DFT results

hexagonal Hf₃InC₂ (P6₃/mmc) by r²SCAN => formation energy -0.94 eV per atom
orthorhombic BaSrY₄O₈ (Pmc2₁) by r²SCAN => formation energy -3.60 eV per atom
trigonal In₂Ga₇ (P3̄1m) by r²SCAN => formation energy 0.10 eV per atom
orthorhombic Y₂CoNiZn (Imm2) by r²SCAN => formation energy -0.29 eV per atom
tetragonal Sr₄AgIn₃ (P4/mmm) by r²SCAN => formation energy -0.46 eV per atom
triclinic C₈H₂₄AsGaSi₂ (P1̄) by r2SCAN+rVV10 => formation energy -0.21 eV per atom
SbP2O7 (P21/c) by r²SCAN => formation energy -2.05 eV per atom
rhombohedral FrTlI₂ (R3̄m) by r2SCAN+rVV10 => formation energy -1.18 eV per atom
orthorhombic ScZrZn₃ (Cmcm) by r²SCAN => formation energy -0.34 eV per atom
Ag5Au4Sn (C2/m) by r²SCAN => formation energy -0.02 eV per atom
HgPu2F7 (Cmmm) by r²SCAN => formation energy -3.49 eV per atom
rhombohedral ordered KI₀.₅Cl₀.₅ (R3̄m) by r2SCAN+rVV10 => formation energy -1.97 eV per atom